Simulation summary

Within DFT-r2SCAN, Sc3Ag4Ge2 (P31m) is found to have a density of states N(E) averaged over approximately E<sub>F</sub> ± 0.4 eV of 0.442 states/eV per atom.
A (0001) slab of rhombohedral nickel (R-3m) (12.0 Å film) was studied in HISS (remark: doubtful: the cells may be in different spin or electronic states, so their differences needn't come from the stated change), where its net magnetization equals 0.82 μB per atom.